Computed values

According to r²SCAN, IrAlO₄ (space group No. 47) (Pmmm chemical order, 50% hetero-pairs) has a crystallographic density Dx of 7.969 g cm⁻³, a nearest-neighbor distance averaged over all atoms of 1.898 angstrom, a cell parameter a of 6.026 angstrom, a b of 6.253 angstrom and a unit-cell parameter c of 6.264 angstrom.
According to r²SCAN, Sr₂RhZn (space group No. 38) has an electronic DOS in a window of about ±0.2 eV centered on the Fermi energy of 0.476 states/eV per atom, a mean carrier speed at the Fermi energy of 4.483 10⁵ m/s and a relative energy E_rel (reference: R3m structure) of 50.75 meV per atom.
According to GGA-PBEsol, Ga₄Al₂PSb₅ (space group No. 156) (uniaxial strain ∥ [11̄00]: +2.25%, transverse dimensions constant) has a total energy per atom referenced to zero strain of 3.876 meV per atom and a uniaxial stress (+ tensile, − compressive) of 2.157 GPa.
According to BEEF-vdW, Rh₃Ni₃Ru₂Al₈ (space group No. 123) has a ΔEf of -0.85 eV/atom.